Simulation summary

formula; case; method; remark; transition level below conduction band (+1/-1, between each charge's most stable site, counting only the hydride at -1) [eV]; transition level below conduction band (+1/-1, between each charge's most stable site) [eV]
H interstitial in low-density amorphous InGaZnO4 (5.24 g/cm³); model 6 (168 atoms/cell); DD-PBE0; "a learned potential made the glass; not checked against measurements; corrected for the glass's own relaxation"; -0.02; 0.20